First-principles data

[r2SCAN] CaYIrGe2 (C2/m): Y 4d orbital occupancy per atom = 2.1, Y 4d-band center vs. E_F (occupied states) = -2.55 eV, Ir 5d orbital occupancy per atom = 8.2, Ir 5d-band center vs. E_F (occupied states) = -2.68 eV, Ge 4s orbital occupancy per atom = 1.5, Ge 4s-band center vs. E_F (occupied states) = -8.75 eV